Simulation summary

PBEsol predicts that the SnS-type SnSe monolayer (biaxially strained by -2%, polar distortion removed, polar-phase cell retained) (remark: not checked against measurements; it has no polar well) has an energy relative to the polar phase of 0.00 meV per 4-atom cell.